DFT results

Q: What does r²SCAN give for AlHo3S6 (R3)?
A: The energy above competing phases is 87 meV/atom.

Q: What does r2SCAN+U give for CrVO5P (C2/c)?
A: The energy above competing phases is -7 meV/atom.

Q: What does r²SCAN give for Cr3FeS6 (R3)?
A: The energy above competing phases is 30 meV/atom.

Task: estimate the r²SCAN result for AsSeS (P3121).
Answer: energy above competing phases 55 meV/atom and cohesive energy 2.86 eV/atom

Task: estimate the r²SCAN result for LaPbTlSe6 (I4cm).
Answer: energy above competing phases 32 meV/atom

Q: What does r²SCAN give for BaPd3Pb2 (P6mm)?
A: The energy above competing phases is 15 meV/atom.

Q: What does r²SCAN give for Mn2CuF6 (P2_1/c)?
A: The energy above competing phases is 10 meV/atom.

Task: estimate the GGA-PBE result for ordered BeGe0.6Si0.4N2 (P1).
Answer: energy above competing phases 24 meV/atom

Task: estimate the r2SCAN+D4 result for PH4Cl (P6_3mc).
Answer: energy above competing phases 44 meV/atom

Task: estimate the r2SCAN+rVV10 result for Mg8O9H2 (P-1).
Answer: energy above competing phases 43 meV/atom

Q: What does r²SCAN give for Pr4Lu2O9 (C2/m)?
A: The energy above competing phases is 21 meV/atom.

Q: What does r²SCAN give for Ni3V2Ta4Si3 (Amm2)?
A: The energy above competing phases is 85 meV/atom and the states at Fermi level is 0.73 per eV per atom.

Task: estimate the r2SCAN+U+rVV10 result for iron(III) chloride (FeCl3) (Im-3).
Answer: energy above competing phases 108 meV/atom

Task: estimate the r²SCAN result for RhMn3Sc2 (P6_3/mmc).
Answer: energy above competing phases 45 meV/atom and states at Fermi level 0.74 per eV per atom

Task: estimate the r2SCAN+rVV10 result for Cu2CsIBr2 (Pm).
Answer: energy above competing phases -6 meV/atom

Task: estimate the r2SCAN+rVV10 result for TaAuCs2S4 (C2).
Answer: energy above competing phases 25 meV/atom

Q: What does r2SCAN+rVV10 give for Be2RbCN3 (Cmcm)?
A: The energy above competing phases is 18 meV/atom.

Q: What does r2SCAN+U give for AlFeBi2O6 (C2/m)?
A: The energy above competing phases is 30 meV/atom.

Task: estimate the r2SCAN+rVV10 result for Cd2Ba3O3Se2 (R3m).
Answer: energy above competing phases 29 meV/atom

Q: What does GGA-PBE give for PtMo4B4 (P222_1)?
A: The energy above competing phases is 38 meV/atom.

Task: estimate the r²SCAN result for LiScZrO4 (Pmc21).
Answer: energy above competing phases 42 meV/atom

Q: What does r²SCAN give for KMgAlH6 (I4/mmm)?
A: The energy above competing phases is 60 meV/atom.

Q: What does r2SCAN+U give for VTiF6 (R-3)?
A: The energy above competing phases is -9 meV/atom.

Task: estimate the r2SCAN+U result for MoMn2O5 (I4_1/amd).
Answer: energy above competing phases 110 meV/atom